Simulation summary

Within r2SCAN+rVV10, one NH3 molecule in porous organosilicate glass (SiCOH) with two methyl groups to three Si (modelled as Si27C18O45H54) (at one cell's bottleneck, centred 1.75 Å from the nearest atom of the undisturbed glass, closest contact H to H 2.25 Å, at the transition state) (remark: the glass is a bond-switching model; one of the path's saddles is unconfirmed, so the barrier may be too low) is found to have a Bader charge of the molecule of 0.01 e, a longest bond length in the molecule of 1.020 Å, a largest displacement of an atom of the glass of 1.29 Å and a strain energy of the glass of 0.13 eV.
Within r2SCAN+rVV10, one N2 molecule in SiO2 in non-crystalline form (at the top of the barrier for crossing a ring of 9 Si and 9 O at one periodic cell's bottleneck, centred 2.58 Å from the nearest atom of the undisturbed structure, closest gas–glass contact N–O 2.75 Å) (remark: a learned potential made the glass) is found to have a Bader charge of the molecule of -0.01 e, a bond length in the molecule of 1.112 Å, a largest displacement of an atom of the glass of 0.23 Å and a strain energy of the glass of 0.07 eV.